Computed values

Task: estimate the DFT-HSE06 result for a neutral Zr-on-Ga antisite in Zr4GaC2 (zirconium gallium carbide) [Cmcm] (42-atom supercell, elemental reference states) (remark: doubtful: it includes the strain energy of another functional's geometry).
Answer: energy of formation 3.6 eV

Q: What does PET-MAD-S 1.6 (machine-learned potential) give for substitutional Nb on the Ta site (14-fold site) in Zr2Ta3Ge4 (zirconium tantalum germanide) [P21/c] (site fraction 1/12)?
A: The substitutional energy is -0.2 eV.

Task: estimate the DFT-HSE06 result for a (100)-cut slab of Ba-Ca-Zn compound BaCaZn (roughly 14 angstroms thick, using the ordered phase's crystallographic axes, outermost calcium atoms replaced by strontium).
Answer: electron work function 2.7 eV

Q: What does DFT-r2SCAN give for substitutional N on the O site in CaWO4 (calcium tungsten oxide) [I41/amd] (site fraction 1/24)?
A: The substitutional energy is 5.3 eV.

Task: estimate the DFT (LDA) result for the (11-20) surface plane of Co-Pd-Ni compound Co2PdNi [P-6m2] (t_film = 7.7 Å).
Answer: electron work function 4.9 eV

Q: What does DFT-HSE06 give for a (100)-cut slab of Ti-Pd-In compound Ti2Pd2In (roughly 11 angstroms thick, using the ordered phase's crystallographic axes, outermost palladium atoms replaced by platinum)?
A: The calculated bandgap is 0.0 eV.

Q: What does PET-OMat-S (machine-learned potential) give for Hf6PtTe2 (hafnium platinum telluride) [P-62m]?
A: The polycrystalline shear modulus in the Voigt-Reuss-Hill approximation is 27.23 GPa, the Hill-averaged Young's modulus is 75.68 GPa, the single-crystal elastic constant C11 is 167.3 GPa, the single-crystal elastic constant C12 is 81.98 GPa, the single-crystal elastic constant C13 is 112.1 GPa and the single-crystal elastic constant C33 is 111.3 GPa.

Q: What does DFT-PBEsol give for the (100) surface of WZnAl2 [I-4m2] (5.5 Å film)?
A: The DOS within ~0.2 eV of E_F is 0.875 states/eV per atom.

Q: What does DFT-r2SCAN give for a neutral Sb-on-Ag antisite in Ag2S6SbV3 [P-62m] (36-atom supercell)?
A: The greatest distance moved by any host atom is 0.076 Å.

Task: estimate the DFT-r2SCAN result for Y4O3 (yttrium oxide) [Fmmm].
Answer: DOS within ~0.4 eV of E_F 0.563 states/eV per atom

Q: What does DFT-PBEsol give for Fe substituting for Cu in CuO [I4/m] (1 in 16) (remark: doubtful)?
A: The substitutional energy is -1.0 eV.

Q: What does DFT-r2SCAN give for Lu2O4S3Y2 [Amm2]?
A: The hole conductivity effective mass (directional harmonic mean) is 0.872 mₑ and the ΔH_mix relative to Y4S3O4 (Amm2) and Lu4S3O4 (Amm2) is -2.583 meV/atom.

Q: What does DFT-HSE06 give for S substituting for O (next to 1 Cu and 2 Ta) in CuTaO3 [C2/m] (8.33% S)?
A: The lattice parameter a is 9.780 Å, the unit-cell edge length b is 8.462 Å, the c-axis length is 7.037 Å, the mean dopant–neighbour distance over the 3 closest atoms is 2.360 Å and the ΔV/V (per-atom volumes) is 2.957 %.

Task: estimate the DFT-PBEsol result for the (11-20) surface plane of Cr2InCl6 (chromium indium chloride) [P-31m] (t_film = 6.2 Å).
Answer: calculated bandgap 0.3 eV

Q: What does DSH give for Mg4Zn3O7 [R3]?
A: The calculated largest eigenvalue gap in the neighborhood of the Fermi level is 5.690 eV and the calculated highest occupied to lowest unoccupied eigenvalue gap is 5.690 eV.

Task: estimate the r2SCAN+SOC result for TaNb2MoS8 (tantalum niobium molybdenum sulfide) [Pmm2].
Answer: DOS within ~0.4 eV of E_F 0.529 states/eV per atom

Q: What does HISS give for the (100) surface plane of Br2HTl [I4/mcm] (t_film = 3.7 Å)?
A: The ionization potential (IP) is 7.3 eV.

Task: estimate the HSE06+D3(BJ) result for substitutional Zn on the Hf site in HfS3 (hafnium trisulfide) [P21/m] (site fraction 1/12).
Answer: calculated largest eigenvalue gap in the neighborhood of the Fermi level 1.162 eV and calculated highest occupied to lowest unoccupied eigenvalue gap 0.454 eV
Experiment gives undoped HfS3 (ZrSe3 type, P21/m) an optical gap of 1.95 eV (diffuse reflectance spectroscopy).

Q: What does DFT-r2SCAN give for substitutional Bi on the Sb site in HfPdSb (hafnium palladium antimonide) [Pnma] (site fraction 1/8)?
A: The lattice parameter a is 6.604 Å, the unit-cell edge length b is 4.446 Å, the c-axis length is 7.969 Å, the mean dopant–neighbour distance over the 9 closest atoms is 2.926 Å and the ΔV/V (per-atom volumes) is 0.871 %.

Q: What does r2SCAN+SOC give for the Pt-Ag compound Pt5Ag6 [C2/m]?
A: The calculated bandgap is 0.0 eV.

Q: What does MACE-MPA-0 (machine-learned potential) give for the (111) surface of PuRh3 [Pm-3m] (11.4 Å film)?
A: The surface formation energy is 1.5 J/m^2.

Q: What does DFT-PBEsol give for the (100) surface plane of Ru-Ni-Cu-Al compound Ru2NiCuAl4 [I4mm] (t_film = 10.0 Å)?
A: The DOS within ~0.2 eV of E_F is 0.548 states/eV per atom.

Q: What does DFT-HSE06 give for the (100) surface plane of RbAuS2 (rubidium gold sulfide) [Cmcm] (t_film = 14.2 Å)?
A: The average nearest-neighbor distance is 2.584 Å, the distance between the top and bottom atomic planes of the slab is 11.49 Å and the shortest nearest-neighbor distance is 2.339 Å.

Q: What does DFT-HSE06 give for a neutral P-on-S antisite (site 5 of 6) in NaP2S6Y [P-1] (40-atom supercell) (remark: doubtful)?
A: The calculated largest eigenvalue gap in the neighborhood of the Fermi level is 1.798 eV.